Formula  Symmetry  Case  Functional  Surface energy per unit area [J/m²]
Ca3Cu2O5  Immm  (010) surface, 5.7 Å film  r2SCAN  1.32